Computed values

crystal & space group & system & method & remark & result \\
\hline
MoBr4* → MoBr3* + Br* over Si-terminated Mo3Si(110) in the presence of 3.7 N(CH3)2 per nm² & - & 1.35 nm² of surface per periodic cell & harmonic transition-state theory on RPBE//rev-vdW-DF2 & the layer rearranges into a higher form than its reference, and a lower one may exist; the search may have missed a lower arrangement of the layer; any barrier to entering the layer is left out; may be too fast, as any rise to the separated fragments isn't counted & log10 of the reactive uptake coefficient at 300 °C, excluding site blocking by the layer -17.5 \\
pristine monoclinic HfO2(-111) & - & ligand transfer O* + Hacnac → O-H* + acnac* (acnac = 4-iminopent-2-en-2-olate), which hands acnac to a top Hf atom (originally bonded to 6 O), simulation cell with a 1.31 nm² cross-section parallel to the surface & transition-state theory on HSE06-D3(BJ)//r2SCAN+rVV10 & not checked against measurements; the barrier may be largely the molecule's release from another site & log10 of the rate constant (s⁻¹) from the adsorbed state at 150 °C 9.5; log10 of the rate constant (s⁻¹) from the adsorbed state at 250 °C 10.1; log10 of the rate constant (s⁻¹) from the adsorbed state at 350 °C 10.6 \\
[TiF3(OH)(H2O)2]/[TiF3(OH)(H2O)2]⁻ couple in aqueous solution & - & - & ωB97M-V/SMD//B3LYP-D4 with 12 explicit outer waters & the method's mean absolute error on like measurements is 0.19 V & E⁰ vs. standard hydrogen electrode -0.13 V \\
iodine transfer from ScI2* to the Sc/Si-terminated ScSi(010) surface (c < a < b axis convention) to give ScI* and I* & - & - & harmonic transition-state theory on RPBE//rev-vdW-DF2 & - & 200 °C forward rate constant, log10(k/s⁻¹) 2.5; 300 °C forward rate constant, log10(k/s⁻¹) 4.2; 400 °C forward rate constant, log10(k/s⁻¹) 5.4; log10 of the reverse rate constant in s⁻¹ at 300 °C, per site at unit coverages 9.0 \\
adsorbate-free AlN(11-20) & - & neutral Sn atom on Al's site, calculated in a cell of 1.07 square nanometers & rev-vdW-DF2//r2SCAN+rVV10 & r2SCAN+rVV10 missed its lab check; the reference has a trapped carrier, so it depends on that one's depth & segregation energy from the fifth atomic layer to the top atomic layer, negative if favourable -3.04 eV; segregation energy from the fifth atomic layer to the second atomic layer (negative if favourable) -0.68 eV; energy change on moving the atom from the fifth to the third atomic layer, negative if favourable -0.54 eV; segregation energy from the fifth atomic layer to the fourth atomic layer (negative if favourable) -0.13 eV \\
fluorinated α-Al2O3(0001) with 10.2 F/nm² & - & ligand transfer F* + BBr3 → Br* + BFBr2, which hands Br to a top Al atom (originally bonded to 2 O and 2 F), simulation cell with a 1.37 nm² cross-section parallel to the surface & r2SCAN+rVV10 & the starting site has a lower form & d_Br-Al (new bond, product) 2.21 Å \\
Ga2O3 in the amorphous phase & - & Ga atom (bonded to 4 O; 3.31 Å from the defect) at interstitial H (charge -1; as a hydroxyl; nearest metals Ga at 2.4 Å, Ga at 2.4 Å, Ga at 2.9 Å, Ga at 3.3 Å and Ga at 3.4 Å) & LAK on r2SCAN geometries & such values missed their lab check; a learned potential made the glass; metals trap two of the electrons; includes a lasting rearrangement of the glass & ⁷¹Ga C_Q 9.7 MHz \\
unsupported (10-10) slab of corundum-type α-Al2O3 (space group R-3c) containing 8 cation layers & - & clean 2×1 slab cell, 1 Y replacing Al per 123 Å² cell, dopants one cation layer below the surface, indices w.r.t. the 4.8 × 4.8 × 13.0 Å cell & r2SCAN+rVV10 & not checked against measurements & mean change on doping in the bond vectors of cation layer 1, counted from the face near the dopants 0.31 Å; mean change on doping in the bond vectors of cation layer 2, counted from the face near the dopants 0.31 Å; mean change on doping in the bond vectors of cation layer 3, counted from the face near the dopants 0.11 Å; mean change on doping in the bond vectors of cation layer 4, counted from the face near the dopants 0.05 Å; mean change on doping in the bond vectors of cation layer 5, counted from the face near the dopants 0.03 Å; mean change on doping in the bond vectors of cation layer 6, counted from the face near the dopants 0.01 Å \\
monoclinic ZrO2 & - & Ca_Zr-H_i associate, charge -1, atom: Ca with 1 H at 2.19 Å and 7 O at 2.25 to 2.38 Å, part of the defect & r²SCAN & - & ground-state Bader charge of Ca 1.55 e \\
Y/V co-substituted Pca2₁ HfO2 (Y on 9.38% of cation sites, V on 9.38% of cation sites) & - & stress-free, one Hf26Y3V3O64 SQS, homogeneous ferroelectric reversal along the tetragonal-mediated path & r2SCAN+rVV10 & - & V_TS per cation 33.56 Å³; theoretical electronic band gap (at the transition state) 2.45 eV \\
hafnon (HfSiO4) & - & Al_Si-Si_Hf associate, charge -1, atom: Si with 5 O at 1.70 to 1.91 Å and 1 Si at 2.55 Å, part of the defect & r²SCAN & - & ground-state Bader charge of Si 3.19 e; change in Si Bader charge relative to the perfect crystal 0.00 e \\
Ga/Ag(111) (single adatom) & - & - & RPBE & the same calculation in r2SCAN+rVV10 missed its lab check on metal adatoms & atomic adsorption energy with respect to the isolated atom (negative means binding) -1.750 eV \\
Nb2O5 glass & - & reaction Nb-O + CH3OH → Nb-OCH3 + H-O of one molecule with one Nb-O bond, one representative site, d(Nb–O) = 1.83 Å, ∠Nb–O–Nb = 136°, attacked Nb bound to 5 O, leaving O to 2 Nb & PBE0-D3(BJ) on r2SCAN+rVV10 geometries & barely checked against measurements; a learned potential made the glass; other bonds change too; probably about 0.2 eV too low, to judge by coupled cluster on molecules; the search is unsure in glasses with a metal; the attacked bond doesn't fully break; includes a lasting rearrangement of the glass; the search may have missed a lower form & energy of the transition state with respect to the separated reactants (free molecule and glass) 0.89 eV \\
(100)-oriented HfF4 surface & - & reaction Hf(THF)* + THF(g) → Hf(THF)2* at a top Hf atom (originally bonded to 6 F), simulation cell with a 1.52 nm² cross-section parallel to the surface & HSE06-D3(BJ)//r2SCAN+rVV10 & not checked against measurements & ligand uptake energy (negative = exothermic) -0.84 eV \\
Zr2Al2O7 glass & - & reaction Zr-O + NH3 → Zr-NH2 + H-O of one molecule with one Zr-O bond, at a single 2.03 Å bond chosen to give a low transition state and a low product, with the attacked Zr bonded to 7 O and the departing O bonded to 1 Al and 2 Zr at 104° and 129° to the bond & r2SCAN+rVV10 & this method missed its lab check on reaction energies; a learned potential made the glass; other bonds change too; the search is unsure in glasses with a metal; the attacked bond doesn't fully break & Gibbs free energy of reaction at 25 °C with each gas at 1 bar 1.18 eV; Gibbs free energy of reaction at 400 °C with each gas at 1 bar 1.85 eV; Gibbs free energy of reaction at 900 °C with each gas at 1 bar 2.72 eV \\
commensurately grown Si0.5Ge0.5 on the (001) surface of silicon & - & Ge atom (bonded to 2 Si at 2.38 Å and 2 Ge at 2.42 to 2.44 Å; 4.4 Å from the defect's centre; 0.7 Å into the Si0.5Ge0.5 from the interface) at interstitial H (charge -1; 0.5 Å into the Si from the interface) in a stack & r2SCAN ΔSCF on HSE06 geometries & atoms' shifts narrowly missed their lab check; one small model of the interface & Ge 2p BE shift vs. the same atom without the defect -0.22 eV \\
α-cristobalite SiO2(101) with 4.9 F per nm² & - & C atom (bonded to 3 H and N; C-N 1.48 Å) of intact adsorbed Hf(NEtMe)4, coverage 0.61 per nm² & PBEsol ΔSCF on r2SCAN+rVV10 geometries & not checked against measurements & core-level shift of C 1s, referenced to C bonded to 3 H and N in isolated Hf(NEtMe)4, mean of 4 such atoms 0.74 eV \\
Nb4N3 & I4/mmm & Li impurity, element-rich limits at μ_i = μ_i(pure element) or where a vacancy formation energy reaches zero, other compounds neglected & optB86b-vdW on r2SCAN geometries & the same calculation in r2SCAN missed its lab check & Q (V_Nb mechanism, equilibrium, Nb-rich, from the most stable site) 5.45 eV; Q (V_Nb mechanism, equilibrium, N-rich, from the most stable site) 3.44 eV \\
rutile GeO2 & - & Al_Ge-H_i associate, charge 0, C1 symmetry, atom: the defect's Al, with 6 O as neighbours & r²SCAN & - & largest eigenvalue of the on-site force-constant matrix (all other atoms held fixed) 27.6 eV/Å²; on-site force constant along the intermediate principal axis (all other atoms fixed) 18.4 eV/Å²; minimum principal value of the onsite force-constant tensor Φ_ii (all other atoms clamped) 15.7 eV/Å² \\
gaseous Mo(CO)5 & - & name: pentacarbonylmolybdenum & binary-encounter-Bethe (BEB) theory on G0W0 levels//ωB97X-D3(BJ) & not checked against measurements & total EI cross section (70 eV) 20.8 Å²; total EI cross section (100 eV) 20.9 Å²; total EI cross section (200 eV) 17.5 Å²; total EI cross section (500 eV) 10.8 Å²; total EI cross section (1000 eV) 6.66 Å² \\
reaction ScCp2Cl* → ScCpCl* + (Cp)* on Al/Sc-terminated Al3Sc(111) precovered with 5.4 C2H5 per nm² & - & 2.03 nm² of surface per periodic cell & optB88-vdW//rev-vdW-DF2 & the same calculation in rev-vdW-DF2 missed its lab check on clean surfaces' barriers; the layer rearranges into a higher form than its reference, and a lower one may exist; DFT didn't follow the whole path & activation energy from the adsorbed reactant 2.78 eV; E_TS relative to the gas-phase reactant 1.86 eV \\
reaction 1/2 [RhCl(PF3)2]2(g) + 1/2 HCHO(g) → Rh(s) + 2 PF3(g) + 1/2 CO(g) + HCl(g) & - & - & ωB97M-V with measured sublimation enthalpies & this method missed its lab check & ΔH(298 K) of reaction 0.65 eV \\
WO3 & P2_1/c & Zn_W defect & DD-RSH-CAM & this charge state isn't settled & r_min(Zn–O), charge state q = -1 1.90 Å; Zn off-site displacement, q = -1 0.51 Å; r_min(Zn–O), charge state q = -4 1.98 Å; Zn off-site displacement, q = -4 0.08 Å \\
individual Bi atom on an uncovered InAs(110) substrate & - & - & r2SCAN+rVV10 & - & nearest-neighbour distance to As at the preferred adsorption site 2.83 Å; vertical distance above the outermost atom of the clean surface, at the minimum-energy site 1.02 Å; q_Bader at the most stable adsorption site 0.06 e; adatom spin moment magnitude (Hirshfeld) at the preferred adsorption site 0.63 μB \\
free-standing (010) slab of polar orthorhombic (Pca21) HfO2 with 6 cation layers & - & polar axis c, 2×1 cell, bare, doped with 1 Ti for Hf per 53 Å² cell, dopants in the second cation layer at the face with the higher vacuum level before doping & r2SCAN+rVV10 & not checked against measurements & dopant formation energy with rutile TiO2 as source and monoclinic HfO2 as sink -0.343 eV per Ti; doping-induced change in the vacuum-level step (face with the higher undoped vacuum level minus face with the lower) -0.15 eV \\
Cl/Si0.5Ge0.5(100)-(2×1) (one Cl per dimer atom) + 6.5 O(ads) per nm² & - & reaction 1/2 O2(g) → O(surface), simulation cell with a 1.23 nm² cross-section parallel to the surface & rev-vdW-DF2//r2SCAN+rVV10 & r2SCAN+rVV10 missed its lab check on metals; a rebuilt layer, which a real surface needn't reach; one random arrangement of the alloy & average reaction energy from 3.3 per nm² to this coverage -4.34 eV \\
Pd(001)/PbTiO3(001)/SrRuO3(001) capacitor, listed top to bottom, with SrO-ended SrRuO3 and tetragonal P4mm PbTiO3, in short circuit & - & 17 cation planes thick, ending in TiO2, cubic perovskite SrRuO3 and fcc Pd strained to fit the film, abrupt single-domain model, polarized away from the top interface, at the interface that the polarization points toward & r2SCAN+rVV10 & not checked against measurements & number of contacts per unit area between film Ti and electrode Sr atoms 26.6 per nm²; shortest contact distance between film Ti and electrode Sr atoms 3.44 Å; average Ti(film)–Sr(electrode) contact distance 3.44 Å; number of contacts per unit area between film Pb and electrode Sr atoms 6.6 per nm²; shortest contact distance between film Pb and electrode Sr atoms 3.99 Å; average Pb(film)–Sr(electrode) contact distance 3.99 Å \\
unpassivated Si(100) with a p(2×2) buckled-dimer reconstruction & - & reaction H2O → OH* + H* (dissociative adsorption), calculated in a cell of 1.18 square nanometers & r2SCAN+rVV10 & its k-points omit Γ, so the gap may be too wide & top of the slab's occupied states referenced to vacuum before the step -5.35 eV; energy of the slab's lowest unoccupied state relative to the vacuum level before reaction -4.91 eV \\
beta-Si3N4 & P6_3/m & C_Si-Mg_Si associate, charge -1, spin 1/2, about C1 symmetry, nucleus: Si with 4 N at 1.68 to 1.75 Å, 3.24 Å from the atom with the most spin & DD-PBE0 on HSE06 geometries & the isotropic part lacks core polarization & isotropic hyperfine constant a(²⁹Si) 11.3 MHz; axial component b of the ²⁹Si hyperfine tensor (A∥ = a + 2b) -0.68 MHz \\
gaseous Fe(CO)3(NCMe)⁻ & - & rearranged, anion of: (acetonitrile)tricarbonyliron & ωB97M-V//ωB97X-D3(BJ) & - & spin multiplicity of the ground state 2 \\
5-coordinated surface site of ScF3 (100) & - & reaction Sc(en)* + 3 F* → Sc vacancy + ScF3(en)(g) (en = ethylenediamine) at a top Sc atom (originally bonded to 5 F), simulation cell with a 1.62 nm² cross-section parallel to the surface & RPBE//r2SCAN+rVV10 & not checked against measurements; includes a rearrangement of the surface; the vacancy's form may be peculiar to r2SCAN+rVV10 & E_des of the etch product 4.19 eV \\
Hf in the Σ5 (001) twist grain boundary of BCC Mo & - & solute swapped for a Mo atom 1.7 Å from the plane of the boundary, one per 0.99 nm² of boundary area & r²SCAN & this method missed its lab check & segregation energy ΔE_seg from a bulk Mo substitutional site (negative if bound) -0.17 eV \\